Simulation summary

According to PBE+D4, Mg2CdZn3O6 [C2] has a computed band gap of 1.07 eV.
At the DFT (PBE) level, La4Hf3ZrO14 [R-3m] shows a density of 7.337 g/cm³, a mean distance to the nearest neighbour of 2.170 Å, a lattice constant a of 7.665 Å, a lattice constant c of 18.77 Å, a mean distance from Zr to its 6 nearest neighbours of 2.115 Å and a mean distance from Hf to its 6 nearest neighbours of 2.104 Å.
According to r²SCAN+rVV10, a sheet of AlBr3 [C2/m] (1 layer) has an electron affinity of 2.71 eV.
When bulk CdO (Fm-3m) is measured, the optical gap is 2.5 eV (direct). At the BLYP level, the (001) surface of CdO (cadmium oxide) [Fm-3m] (14.1 Å film) shows a computed band gap of 0.00 eV.
According to PBE+D4, the (010) surface of FeB-type lanthanum monosilicide (4.0 Å film) has an electron affinity of 2.31 eV.
According to DFT (PBE), a two-dimensional structure of ScBiSb2Se3Te3 (remark: doubtful) has an electron affinity of 4.71 eV.
At the HSE06@PBE level, Li2CdSiO4 [C2221] shows a computed band gap of 4.42 eV.
At the rev-vdW-DF2 level, S_Se (next to 3 Sb) in GeSb2Se4 [R3m] (1 in 16) shows a substitution energy of -0.06 eV.
At the DFT (PBE) level, fcc titanium shows a density of states within about 0.2 eV of the Fermi level of 1.734 states/eV per atom and a mean Fermi velocity of 3.355 10⁵ m/s.
According to SevenNet-l3i5 (machine-learned potential), Cs2CrFeCl6 [C2/m] has a bulk modulus of 20 GPa.
According to r2SCAN meta-GGA, the (010) surface of Y2Al3SnSi [Cm] (4.1 Å film) has a density of states within about 0.2 eV of the Fermi level of 0.519 states/eV per atom.
At the DFT (PBE) level, the (100) surface of MoFeAl [I4mm] (4.2 Å film) (remark: doubtful: it includes the strain energy of another functional's geometry) shows a surface energy of 2.86 J/m².
According to DFT (PBE), the (11-20) surface of Cd2PI [R3m] (4.3 Å film) (remark: doubtful: it includes the strain energy of another functional's geometry) has a surface energy of 0.15 J/m².
At the HSE06@PBE level, the (100) surface of anhydrite (CaSO4) [Cmcm] (3.5 Å film) shows a computed band gap of 6.83 eV.
According to LAK, Ge2COS [Cc] (remark: doubtful: it includes the strain energy of another functional's geometry) has a formation energy of -0.25 eV per atom.
At the HSE06 hybrid DFT level, Cd2AsBr [P3m1] shows a computed band gap of 0.00 eV.
According to r2SCAN meta-GGA, C_O in Hf6O [P-31c] (1 in 6) has a lattice constant a of 5.555 Å, a lattice constant c of 10.23 Å, a mean distance from the doped site to its 6 nearest neighbours of 2.259 Å and a change in volume per atom of 0.540 %.
According to TPSS, the (100) surface of InGa2N3 [Cmc21] (14.9 Å film) has an ionization potential of 6.00 eV.
According to DFT (PBE), the (100) surface of Ru3Rh4 [C2/m] (8.9 Å film) has a work function of 4.70 eV.
At the PBE+D3(BJ) level, N_S (site 1 of 4) in TaNb3S4Se4 [P3m1] (8.33% N) (remark: doubtful) shows a density of states within about 0.4 eV of the Fermi level of 0.675 states/eV per atom.
At the r2SCAN meta-GGA level, Ti6InAlC2 [P4/mmm] shows a density of states within about 0.4 eV of the Fermi level of 0.642 states/eV per atom.
According to r2SCAN meta-GGA, a neutral Cu interstitial in CaPbMo2O8 [I-4] (24-atom cell) has a net spin moment of the cell of 1 μB.
At the vdW-DF-cx level, a two-dimensional structure of SnGeSe4 [P2/m] (1 layer) shows an ionization potential of 5.95 eV.
At the DFT (PBEsol) level, the (100) surface of HfNiSi2 [Pmn21] (5.7 Å film) shows a work function of 4.31 eV.